Computed values

Task: estimate the DFT-r2SCAN result for the fcc Ir(111) / C54 TiSi2(001) junction (listed from the bottom up, matched at 3:1 surface cells, strained by up to 0.7%, close-packed rows parallel, with a the shortest axis and c the longest) (remark: an idealized interface).
Answer: net Bader charge per area of the lower Ir -9.1 e/nm² and net Bader charge per area of the upper TiSi2 9.1 e/nm²

Task: estimate the DFT-r2SCAN result for the fcc Ir(111)/bcc Ta(110)/fcc Ir(111) sandwich with 2 atomic layers of Ta (listed from the bottom up, matched at 6:5:6 surface cells, strained by up to 0.9%, each crystal's close-packed rows turned from the last one's by 19° then 19°, the two leads twinned) (remark: an idealized interface).
Answer: net Bader charge per area of the lower Ir -6.7 e/nm², net Bader charge per area of the Ta 13.5 e/nm² and net Bader charge per area of the upper Ir -6.8 e/nm²

Q: What does DFT-r2SCAN give for the fcc Ir(111) / 1 atomic plane of bcc Mo(110) / fcc Ir(111) junction (listed from the bottom up, matched at 15:14:15 surface cells, strained by up to 1.4%, each crystal's close-packed rows turned from the last one's by 11° then 11°, the two leads twinned) (remark: an idealized interface; a layer is distorted or partly rebuilt)?
A: The net Bader charge per area of the lower Ir is -5.5 e/nm², the net Bader charge per area of the Mo is 11.0 e/nm² and the net Bader charge per area of the upper Ir is -5.5 e/nm².